First-principles data

Calculations on a free-standing (011) film of 8 cation layers cut from polar orthorhombic (Pca21) ZrO2 (polar axis c, bare) with HSE06 on r²SCAN+rVV10 geometries (remark: not checked against measurements; it may have no barrier to the lower form; only metastable; the k-mesh can miss a band edge) yield a bulk-referenced electron affinity (positive polarization face) of 0.45 eV and a χ (bulk CBM, P⁻ surface) of 2.31 eV.
With one-shot HSE06 on r²SCAN+rVV10 orbitals and geometries, we obtain for a free-standing (101)-oriented anatase TiO2 film (I41/amd, 6 cation layers thick) (2×1 cell, bare, Ta–N codoped (1 Ta for Ti, 1 N for O) per 39 Å² cell, dopants in the outermost cation layer) (remark: not checked against measurements; one-shot gaps come out too wide in this compound; the k-mesh can miss a band edge) a dopant-side electron affinity of 4.18 eV, an E_vac − E_CBM at the far surface of 4.27 eV and a calculated band gap (counting any surface states) of 3.81 eV.
With one-shot HSE06 on r²SCAN+rVV10 orbitals and geometries, we obtain for a free-standing (101) film of 6 cation layers cut from anatase (I41/amd) TiO2 (2×1 cell, bare, doped with 1 Sr for Ti and 1 O vacancy per 39 Å² cell, dopants in the outermost cation layer) (remark: not checked against measurements; includes a lasting rearrangement of the host; one-shot gaps come out too wide in this compound; the k-mesh can miss a band edge) a dopant-side electron affinity of 2.21 eV, an E_vac − E_CBM at the far surface of 4.24 eV and a calculated band gap (counting any surface states) of 4.12 eV.
Calculations on free-standing rs-AlN(100) (bulk space group Fm-3m, thickness of 8 cation layers) (2×2 supercell, 3 H2O adsorbed on each surface per 32 Å² cell) with one-shot HSE06 on r²SCAN+rVV10 orbitals and geometries (remark: not checked against measurements; it may have no barrier to the lower form; sensitive to the arrangement of H; only metastable; the k-mesh can miss a band edge) yield a bulk-referenced electron affinity (average of the two surfaces) of -0.32 eV.
Calculations on a free-standing Hf0.5Zr0.5O2 slab (parent phase: tetragonal P42/nmc, orientation: (100), cation layers: 8) (indexing cell 3.6 × 3.6 × 5.2 Å, alternate-plane Hf/Zr order, adsorbate per face: 1 O as peroxide per 37 Å²) with r²SCAN+rVV10 (remark: not checked against measurements; it may have no barrier to the lower form; only metastable; the k-mesh can miss a band edge) yield a bulk-based electron affinity of the surface with the higher vacuum level of 2.22 eV and an electron affinity χ of the lower-E_vac face, referenced to the bulk conduction band minimum of 2.19 eV.
Calculations on a free-standing GeO2(101) thin film (rutile, P42/mnm, 6 cation layers) (2×1 supercell, 6 H2O adsorbed on each surface per 46 Å² cell) with r²SCAN+rVV10 (remark: not checked against measurements; some molecules are loosely bound and turn easily; sensitive to the arrangement of H; the k-mesh can miss a band edge) yield a bulk-referenced electron affinity (average of the two surfaces) of 3.82 eV.
Calculations on a substrate-free cubic CeO2 film (Fm-3m fluorite phase, (111) orientation, 5 cation layers) (F substituted for O at 2 F per O, 3 O replaced per 51 Å² on each face) with one-shot HSE06 on r²SCAN+rVV10 orbitals and geometries (remark: not checked against measurements; one-shot gaps come out too wide in this compound; the k-mesh can miss a band edge) yield an electron affinity referenced to the mean vacuum level of the two surfaces of 4.21 eV and a calculated band gap (counting any surface states) of 4.05 eV.